crystal & space group & case & method & remark & result \\
\hline
ordered Mg$_{0.5}$Zn$_{0.5}$Te & Pnma & neutral missing zinc atom (v$_\text{Zn}$), 32-atom host supercell & r2SCAN & doubtful: the moment doesn't fit the electron count, so bands are partly filled on this k-mesh & total magnetic moment per cell 1.399 μB; largest atomic spin magnetic moment 0.376 μB \\
HfZr$_2$Rh$_2$NiAl$_3$ & Amm2 & - & WC & doubtful: it includes the strain energy of another functional's geometry & formation energy per atom -0.80 eV atom⁻¹ \\